Within DFT (r2SCAN), Na diffusion by exchange with a vacancy in pentatitanium trisilicide (P63/mcm) (occupying the Ti lattice site, associated with a missing Ti atom) (remark: not checked against measurements; activation energies built on it missed their lab check) is found to have a migration barrier (along [001]) of 2.84 eV, a upper bound on the migration barrier (in all three dimensions) of 3.37 eV and a top of the highest hop in which the guest moves (above the lowest guest-vacancy pair) of 1.20 eV.

Within RPBE + defect scattering theory, Cl on Ir's site in IrAl (Pm-3m) (remark: not checked against measurements; spin-orbit coupling would change it) is found to have a residual resistivity in the dilute limit of 55.3 μΩ cm per at.%.

Within r2SCAN ΔSCF, an In atom (with a share of the trapped electrons; neighbours O at 2.10, 2.33 and 2.34 Å; nearest metal Zn at 3.21 Å; 2.38 Å from the defect) at interstitial H (charge -1; as a hydroxyl; nearest metals In at 2.4 Å, Zn at 2.5 Å, In at 2.6 Å, Zn at 2.6 Å and Ga at 3.5 Å) in a-In–Ga–Zn–O with cation ratio In:Ga:Zn = 1:1:4 (remark: not checked against measurements; a learned potential made the glass; it may ionize in a larger cell; metals trap two of the electrons, and in HSE06 such forms are almost never as stable as charge +1; without the cell's charged background, about 0.2 eV higher per unit of positive charge) is found to have a core-level In 3d binding-energy shift (relative to its element's mean in the defect-free film) of -0.74 eV.

a free-standing (100) slab of tetragonal (P42/nmc) ZrO2 with 8 cation layers (both surfaces with 3 × (2 F in place of one O) per 37 Å² cell each, indexed to a 3.6 Å × 3.6 Å × 5.2 Å cell) was studied in one-shot HSE06 on r2SCAN+rVV10 orbitals and geometries (remark: not checked against measurements), where its energy of the crystal that it was cut from relative to the bulk monoclinic (P21/c) phase equals 96.6 meV per cation.

the surface dissociation step ScBr2* + * → ScBr* + Br* on Al/Sc-terminated Al3Sc(111) was studied in r2SCAN+rVV10//rev-vdW-DF2 (remark: the same calculation in rev-vdW-DF2 missed its lab check), where its activation barrier from the adsorbed reactant equals 1.03 eV.

Within dielectric-dependent range-separated hybrid r2SCAN, substitutional Cr on the S site in freestanding 2H-WS2 monolayer is found to have a most stable charge with Fermi level in mid gap of 0.00 e, a highest stable charge of 1 e and a lowest stable charge of -1 e.

Ni substituting for Ga (Ni_Ga) in monoclinic gallium sesquioxide (charge -1, spin 1, on the Ga site with 6 O at a mean 2.00 Å, about Cs symmetry, nucleus: O with 3 Ga at 1.84 to 2.03 Å and 1 Ni at 2.06 Å, 2.06 Å from the atom with the most spin) was studied in hybrid DFT (HSE06), where its net p spin on the atom (in its PAW sphere) equals 0.033 electrons.

Within harmonic transition-state theory on rev-vdW-DF2, Ni(CH3)Cl* dissociation into NiCl* and CH3* on the Al/Ni-terminated NiAl(110) surface (remark: this method missed its lab check on barriers) is found to have a log10 of the forward rate constant in s⁻¹ (200 °C) of 6.1, a log10 of the forward rate constant in s⁻¹ (300 °C) of 7.2, a log10 of the forward rate constant in s⁻¹ (400 °C) of 8.0 and a log10 of the backward rate constant in s⁻¹ (300 °C, per site at unit coverages) of 10.9.